Ti3Co4Ge4 [Immm] was studied in DFT-PBEsol, where its computed band gap equals 0.0 eV.
The (010) surface of KNaTl2O2 [Cm] (3.5 Å film) was studied in r²SCAN+D3(BJ)-ATM, where its surface energy equals 0.4 J/m².
Al2 Hf1 Mg1 O6 [R3] was studied in MACE-MPA-0 (machine-learned potential), where its volume equals 10 Å³ per atom.
The (100) surface of Co3Pt [I4/mmm] (5.4 Å film) was studied in DFT (r2SCAN) (remark: doubtful: it includes the strain energy of another functional's geometry), where its surface energy equals 2.2 J/m².
The (100) face of Fr1 Ga1 P1 [Immm] (5.8 Å film) was studied in DFT (r2SCAN), where its computed band gap equals 0.0 eV.
Within DFT-PBEsol, the (110) face of Pd2 V1 Zn1 [P4/mmm] (5.8 Å film) is found to have a density of states within about 0.2 eV of the Fermi level of 0.871 states/eV per atom.
A Sn_i^0 center in Pb5 S1 Se7 Sn3 [Pm] (32-atom cell) was studied in hybrid DFT (HSE06), where its computed widest gap near the Fermi level equals 0.638 eV and its computed gap between filled and empty levels equals 0.000 eV.
Within DFT-PBEsol, a Mg_Ga center in Ga1 O4 Sc1 Zn1 [Imma] (1 in 4) is found to have a substitution energy of 0.3 eV.
Pb6 S1 Te5 [C2/m] was studied in GFN1-xTB (tight binding), where its volume equals 29 Å³ per atom.
Within DFT-PBEsol, TbRh2Ge2 [I4/mmm] is found to have a density of states within about 0.2 eV of the Fermi level of 1.679 states/eV per atom, a spin polarisation near the Fermi level of -71.14 % and a largest spin moment on one atom of 5.844 μB. As measured, it has an ordered moment of 9.4 μB (for Tb).
Within DFT-PBEsol, Mn substituting for V in VCo3 [Pm-3m] (1 in 8) is found to have a density of states within about 0.4 eV of the Fermi level of 1.083 states/eV per atom, a spin polarisation near the Fermi level of 11.29 %, a net spin moment of the cell of 0.592 μB and a largest spin moment on one atom of 1.482 μB.
Within hybrid DFT (HSE06), an Ag_Mg center (site 1 of 2) in Hg1 Mg2 Te3 [Cc] (8.33% Ag) is found to have a computed widest gap near the Fermi level of 1.779 eV and a computed gap between filled and empty levels of 0.000 eV.